First-principles data

Crystal	System	Method	H-Cl distance (forming bond) [Å]	H-Cl Mayer bond order (forming bond)
TiCl4 + HBr → TiBrCl3 + HCl TS (protolysis, gas phase)	singlet path	ωB97X-D3(BJ)	1.53	0.47
activated complex of the gas-phase reaction in which SiHCl3 silylates WO2Cl2 to yield WO2(SiCl3)Cl and HCl	singlet path	ωB97X-D3(BJ)	1.45	0.53